DFT results

compound & symmetry & case & method & remark & result \\
\hline
amorphous hydrogenated silicon-rich nitride (SiN:H) with 13 atomic percent hydrogen (simulation cell Si52N56H16) & - & reaction Si-Si + HCl → Si-Cl + H-Si of one molecule with one Si-Si bond, for a typical Si–Si bond of 2.28 Å, with 2 N and 2 Si neighbors on the attacked atom and 2 N and 2 Si on the leaving atom, whose other bonds make angles of 86°, 102° and 119° with this bond & PBE0-D3(BJ) on r2SCAN+rVV10 geometries & barely checked against measurements; the glass is a bond-switching model; other bonds change too; probably about 0.2 eV too low, to judge by coupled cluster on molecules; the highest of 2 saddles; the attacked bond doesn't fully break & relative TS energy ΔETS (w.r.t. the gas-phase reactant and guest-free glass) 1.51 eV; activation energy Ea from the lowest-energy pre-reaction state at the bond 1.32 eV \\
SiH3(ads) → SiH2(ads) + H(ads) on the Pt(111) surface & - & - & rev-vdW-DF2 & the saddle is mainly another motion than the bond's breaking & Si-H bond length in the transition state (breaking bond) 1.50 Å; absolute value of the transition-state imaginary frequency, frozen slab 45 cm^-1; transition-state net Bader charge of the adsorbate 0.57 e; ZPE correction to Ea,fwd -0.01 eV \\
otherwise H-passivated Ge(001)-2×1 surface & - & reaction SiHCl3(g) → SiHCl2* + Cl* (dissociative adsorption; SiHCl2 goes to the Ge atom and Cl to the Sn atom) at neighbouring atoms of two dimers in one row (bare Ge and bare Sn), slab model with a 2.56 nm² lateral cell & transition-state theory on HSE06-D3(BJ)//r2SCAN+rVV10 & r2SCAN+rVV10 missed its lab check on barriers & base-10 logarithm of the per-site rate (s⁻¹, per free site) of barrier crossing from the gas at 1 Torr and 300 °C 2.3; base-10 logarithm of the per-site rate (s⁻¹, per free site) of barrier crossing from the gas at 1 Torr and 400 °C 2.1; base-10 logarithm of the per-site rate (s⁻¹, per free site) of barrier crossing from the gas at 1 Torr and 500 °C 2.0; base-10 logarithm of the rate constant (s⁻¹) at 300 °C, with the adsorbed state as the initial state 8.0; base-10 logarithm of the rate constant (s⁻¹) at 400 °C, with the adsorbed state as the initial state 8.5; base-10 logarithm of the rate constant (s⁻¹) at 500 °C, with the adsorbed state as the initial state 9.0 \\
wurtzite Zn0.67Mg0.33O doped with Na on 8.33% of cation sites and charge-compensated by vacancies on 4.17% of the O sites & - & cell and ions relaxed to zero stress, single Zn28Mg16Na4O46 SQS cell & r2SCAN meta-GGA & the same calculation in r2SCAN+rVV10 missed its lab check & high-frequency dielectric constant perpendicular to the c axis 3.54; extraordinary component of the high-frequency dielectric tensor, E ∥ c 3.60 \\
(Mg, Hf)-codoped wurtzite AlN (25% and 25% of cation sites, respectively) with the dopants ordered into continuous columns parallel to c & - & unstrained Al24Mg12Hf12N48 supercell & HSE06 hybrid DFT & the same calculation in r2SCAN+rVV10 missed its lab check & high-frequency dielectric constant perpendicular to the c axis 4.72; extraordinary component of the high-frequency dielectric tensor, E ∥ c 5.04 \\
monoclinic HfO2 & - & Sr_Hf–Nb_Hf center, charge 0, spin 1/2, about C1 symmetry, nucleus: Hf with 7 O at 1.97 to 2.41 Å, 2.09 Å from the atom with the most spin & DD-PBE0 on HSE06 geometries & this charge is never the stable one & atomic spin population (Voronoi partitioning) -0.013 electrons \\
uncovered Ag(111) surface & - & reaction WCl5 → WCl4* + Cl* (dissociative adsorption), slab model with a 1.15 nm² lateral cell & RPBE//r2SCAN+rVV10 & not checked against measurements & ΔE_ads before reaction (negative if bound) 0.42 eV; reaction energy with the separated reactants as the zero of energy, to the product 0.67 eV; reaction energy at the most stable site found, from separated reactants to product 0.69 eV \\
rutile GeO2 & P42/mnm & Fe on Ge's site, charge 0, spin 1, about D2h symmetry, nucleus: O with 3 Ge at 1.87 to 1.91 Å, 3.35 Å from the atom with the most spin, mean of 4 alike & PBEsol on HSE06 geometries & - & ¹⁷O A_iso 0.06 MHz; A_dip(¹⁷O) (A∥ = A_iso + 2A_dip) -0.30 MHz; CQ(¹⁷O) 7.86 MHz; atomic spin population (Voronoi partitioning) 0.001 electrons \\
Si(111) with each topmost Si atom capped by a single OH group & - & band of the torsion of OH bonded to Si (the higher in wavenumber of 2 such; one mode per cell) at the reacting site after the step O-H* + MoO2Cl2 → O-MoO2Cl* + HCl, computational cell 1.2 nm² in area & DFT (PBEsol) & not checked against measurements; an idealized termination; the product may have lower forms & infrared intensity I⊥ (per cell, field perpendicular to the surface plane) 0.0 km/mol \\
theta-Al2O3 & - & Mg_Al–F_O center, charge-state-specific ground-state geometry & HSEsol & its two charges lie on unlike sites or axes; not checked against measurements & ε(0/2−) − Ev 6.41 eV; ∂(ε(0/-2) − E_VBM)/∂P 13 meV/GPa; d(EC − ET)/dp, 0/-2 level 31 meV/GPa \\
unfunctionalized NiAl(110) & - & ordered monolayer of the phosphonic acid C12H27O3P (R-PO(OH)2 → RPO3* + H2, R = dodecyl), molecular coverage 3.46 nm⁻², 2 per periodic cell & rev-vdW-DF2 & not checked against measurements; the molecules pull a cation off the surface, and may etch it & per-molecule reaction energy ΔEr (from the uncoated surface and gaseous reactant, ΔEr < 0 favorable) -3.76 eV; monolayer formation energy per unit area from the uncoated surface and the gas (negative if favourable) -13.0 eV/nm² \\
amorphous 1:4:1 indium-gallium-zinc oxide & - & O atom (bonded to 1 In, 1 Ga and 2 Zn; 3.46 Å from the defect) at interstitial H (charge +1; as a hydroxyl; nearest metals Ga at 2.3 Å, Zn at 2.4 Å, Zn at 2.4 Å, Ga at 2.7 Å and Ga at 3.0 Å) & r2SCAN meta-GGA & such values missed their lab check; a learned potential made the glass & ¹⁷O C_Q 2.01 MHz; EFG asymmetry parameter η 0.85 \\